We ran rev-vdW-DF2 on Hf4NbS10 (C2/m, #12) and found that its density of states within about 0.4 eV of the Fermi energy is 0.279 states/eV per atom.
When lanthanum replacing zirconium in ZrWMo2S8 (P3m1, #156) (substitution level 1/4) is calculated with r2SCAN+rVV10, the density of states within about 0.4 eV of the Fermi energy is 0.111 states/eV per atom.
We ran HSE06 on a neutral oxygen interstitial in Ta8Zn (I4/mmm, #139) (27 atoms per supercell) and found that its density of states within about 0.4 eV of the Fermi energy is 0.664 states/eV per atom.
When a neutral nitrogen-site vacancy (site 2 of 2) in Y2ScZr3N6 (C2/m, #12) (36 atoms per supercell) is calculated with r2SCAN, the density of states within about 0.4 eV of the Fermi energy is 0.240 states/eV per atom.